DFT results

PBE run on Ge9C (space group R3m) finished: formation energy = 0.28 eV/atom
MACE-MPA-0 (machine-learned potential) run on η-AuSn₄ (space group No. 68) finished: formation energy = -0.08 eV/atom [measured: AuSn4 (phase not stated): formation enthalpy -9.25 kcal/mol, or -0.0802 eV/atom (298.15 K)]
r2SCAN run on hexagonal Rb₂VCS (space group No. 187) (remark: doubtful: it includes the strain energy of another functional's geometry) finished: formation energy = 0.10 eV/atom
PBE run on trigonal intermetallic Li₆In₅Sn (space group No. 156) finished: formation energy = -0.24 eV/atom
SevenNet-0 (machine-learned potential) run on cubic lanthanum iron vanadium sulfide La₂FeVS₆ (space group No. 225) finished: formation energy = -1.28 eV/atom
MACE-MPA-0 (machine-learned potential) run on orthorhombic yttrium scandium nitride YSc₂N₃ (space group No. 71) finished: formation energy = -1.84 eV/atom
PBE run on orthorhombic NiSBr (space group No. 59) (remark: doubtful: it includes the strain energy of another functional's geometry) finished: formation energy = -0.43 eV/atom
PW91 run on rhombohedral Li₂TaSbO₆ (space group No. 148) (remark: doubtful: it includes the strain energy of another functional's geometry) finished: formation energy = -2.20 eV/atom
PBE run on tetragonal Ba₂ZrSi₂O₈ (space group No. 100) finished: formation energy = -3.07 eV/atom
PBE run on AuPdCo2Ge4 (space group Pm) finished: formation energy = -0.14 eV/atom
LDA run on tetragonal MgScTe₂I (space group No. 119) (remark: doubtful: it includes the strain energy of another functional's geometry) finished: formation energy = -0.92 eV/atom
LDA run on monoclinic iridium platinum nickel silicide IrPt₂NiSi₄ (space group No. 6) (remark: doubtful: it includes the strain energy of another functional's geometry) finished: formation energy = -0.70 eV/atom